Simulation summary

Within r2SCAN, Si replacing Ga adjacent to interstitial O in β-gallium oxide (C2/m, #12) (charge +1, at a 4-fold site of Ga and a 3-fold site of O, Cs symmetry, atom: the defect's O, with 1 O and 1 Si as neighbours) is found to have a bond angle θ(O-O-Si) of 97 deg.